Computed values

hexagonal SrGa<sub>2</sub>Sn<sub>3</sub> intermetallic (P6<sub>5</sub>22) was studied in r2SCAN, where its volume equals 29.1 Å³ per atom.
Within r2SCAN, Fe2VSi (Fm-3m) is found to have a formation energy per atom of -0.36 eV/atom.